Calculated properties

- Cd₄ZnS₄Te (R3m): HSE06 unit cell dimension a 4.181 Å, lattice parameter c 51.73 Å, theoretical density 4.902 g/cm^3, average distance from each atom to its closest neighbor 2.515 Å, minimum nearest-neighbour distance 2.339 Å
- SbTe (P3̄m1), Be at the Sb position (site 2 of 3), 1 of 18 replaced: r2SCAN+rVV10 unit cell dimension a 4.265 Å, lattice parameter c 24.53 Å, mean distance between the dopant and its 6 nearest neighbours 3.155 Å, relative change in volume per atom -0.723 %
- CuAgB2Se4 (I-4): r2SCAN isotropic shear modulus μ (Hill approximation) 34.42 GPa, aggregate Young's modulus Y (VRH) 91.37 GPa, Poisson's ratio (Voigt–Reuss–Hill average) 0.327, longitudinal sound speed in the polycrystalline material 4.788 km/s, isotropic aggregate VS 2.426 km/s, θD from elastic constants 308.6 K
- La3ScZn4 (P4/mmm), neutral Zn vacancy (5-fold site), 32-atom cell, from the pure elements: r2SCAN ΔEf 1.3 eV
- CdZn2Se3 (P31m), (10-10) surface, 18.4 Å film: HSE12s+SOC ionization energy 6.2 eV
- La₂Ag₃Cu₂ (C2/m): HSE06 mean density of states in a window of roughly ±0.4 eV centred on EF 0.507 states/eV per atom
- Fr₂TeS₂ (Cmc2₁), (110) slab, 6.4 Å slab: PBEsol surface formation energy 0.2 J m⁻²
- Sr₂AgZn₄Ga₃ (P4̄m2), neutral Ag-on-Ga antisite (5-fold site), supercell size: 30 atoms, reference: pure elements: r2SCAN+rVV10 (remark: doubtful: it includes the strain energy of another functional's geometry) ΔEf 0.5 eV
- La4Ga2Al (R-3m), (10-11) surface, 13.3 Å film: SOGGA (remark: doubtful: it includes the strain energy of another functional's geometry) surface formation energy 1.0 J m⁻²
- CsRb3Au4 (R-3m), (10-10) surface, 8.3 Å film: r2SCAN E_vac − E_CBM 2.2 eV
- FeCoNi6 (Cmcm): r2SCAN average volume per atom 11 Å3/atom
- La₂Rh₂Pd (P4/mbm), (101) slab, 6.9 Å slab: PET-OMat-S (machine-learned potential) surface formation energy 0.9 J m⁻²
- Cd₃Y₃Au₂Ag (P6̄2m): MACE-MPA-0 (machine-learned potential) average volume per atom 23 Å3/atom
- Au₂GeSb (R3̄m), (112̄0) slab, 7.9 Å slab: r2SCAN mean density of states in a window of roughly ±0.2 eV centred on EF 0.470 states/eV per atom
- La6CuSe5 (C2/m), neutral Se vacancy (site 3 of 3), 36-atom cell: HSE06 mean density of states in a window of roughly ±0.4 eV centred on EF 0.536 states/eV per atom
- NaBaAgSnSe4 (I-4): LDA (remark: doubtful: the result may have an error that comes from the set-up or the analysis) computed max. energy gap near EF 0.689 eV
- Rb4SbAsSn2H2 (Pm): HSE06 E_form -0.3 eV per atom
- In₃SbTe₂ (P3̄m1), (101̄0) slab, 7.5 Å slab: HSE06 (remark: doubtful: this k-mesh is coarse for a metal) ionization energy 4.4 eV
- CdSn₃Te₄ (P4/mmm), Cu at the Sn position (site 1 of 2), 1 of 12 replaced: HISS mean density of states in a window of roughly ±0.4 eV centred on EF 0.194 states/eV per atom
- Sr₂Ti₂Sb₂OF₂ (I4/mmm), S at the Sb position, 1 of 8 replaced: r2SCAN unit cell dimension a 4.090 Å, lattice parameter c 20.80 Å, mean distance between the dopant and its 4 nearest neighbours 2.642 Å, relative change in volume per atom -1.643 %
- RuO₂ (C2/m), (100) slab, 13.8 Å slab: PBEsol work function 5.6 eV; vs measured: RuO2 (P42/mnm): work function 4.95 eV (uniformly oxidised above 600 C)
- HfO₂ (C2/m), (100) slab, 5.2 Å slab: WC (remark: doubtful: it includes the strain energy of another functional's geometry) surface formation energy 1.1 J m⁻²
- Zr₃TiSeTe₇ (P3m1), P at the Te position (site 6 of 7), 1 of 21 replaced: r2SCAN+rVV10 energy of substitution 0.8 eV
- CaScCuS3 (Cmcm), Sr substituting for Sc, 1 in 6: PBEsol+U computed max. energy gap near EF 1.128 eV, computed HOMO-LUMO energy gap ΔEHL 0.000 eV
- Na₃AsSe₃ (R3c), Ge at the As position, 1 of 4 replaced: r2SCAN net magnetic moment of the simulation cell (spin only) 0.999 μB, highest spin magnetic moment among all atomic sites 0.224 μB
- LaCu₂ (I4₁/amd), (110) slab, 12.7 Å slab: r2SCAN mean density of states in a window of roughly ±0.2 eV centred on EF 0.678 states/eV per atom
- cubic antiperovskite Fe₃ZnC, neutral Zn monovacancy, supercell size: 35 atoms, reference: pure elements: PBEsol ΔEf 2.6 eV
- CdIn₂O₄ (I4₁/amd), Ca at the Cd position, 1 of 4 replaced: TASK computed max. energy gap near EF 2.825 eV, computed HOMO-LUMO energy gap ΔEHL 2.825 eV
- TaNb₁₄Sb (P4/mmm): PBEsol mean density of states in a window of roughly ±0.4 eV centred on EF 1.155 states/eV per atom
- HfNi₂Si₂ (P4/nmm), (100) slab, 7.4 Å slab: HISS (remark: doubtful: it includes the strain energy of another functional's geometry) surface formation energy 2.3 J m⁻²
- HfAgGe₂ (P4/nmm), (101) slab, 7.1 Å slab: PBEsol mean density of states in a window of roughly ±0.2 eV centred on EF 0.548 states/eV per atom
- ZrTiNbN₃ (I4mm), (110) slab, 4.4 Å slab: r2SCAN work function 2.6 eV